DFT results

When Cs2AuAs [Cmcm] is calculated with PBEsol+D3(BJ), the calculated bandgap energy is 0.8 eV.
When Pb5Se3Te2 [C2/m] (at 1.5 GPa) is calculated with B1WC, the calculated direct band gap is 0.991 eV.
When monoclinic Ag4Pt4ScY3 [Cm] (+3.6% strain applied along the [100] axis) is calculated with r2SCAN meta-GGA, the unit-cell edge length a is 9.372 Å, the unit-cell edge length b is 11.03 Å, the lattice parameter c is 5.189 Å, the mass per unit volume is 10.57 g/cm3, the avg. NN distance rNN is 2.795 Å and the minimum distance from Y to its nearest neighbors is 2.831 Å.
We ran PBEsol+D3 on monoclinic Bi7SbTe12 [Pm] and found that its calculated bandgap energy is 0.5 eV.